First-principles data

Crystal & System & Functional & Remark & Quadrupole coupling C_Q of ¹⁷O [MHz] & Field-gradient asymmetry η \\
\hline
amorphous In-Ga-Zn oxide (In:Ga:Zn = 2:1:1) & O atom (bonded to 3 In and 1 Ga; 3.14 Å from the defect) at interstitial H (charge -1; as H on metal; nearest metals In at 1.8 Å, In at 2.7 Å, Zn at 2.8 Å, Zn at 2.9 Å and Zn at 3.5 Å) & r2SCAN meta-GGA & such values missed their lab check; a learned potential made the glass; usually not the lowest form at this charge & -1.49 & 0.40 \\